First-principles data

* Sb6STe8, sheet, +0.8% biaxial strain in its plane: PBEsol ionisation energy 4.97 eV
* WMoS₄, atomically thin sheet: PBE ionisation energy 5.85 eV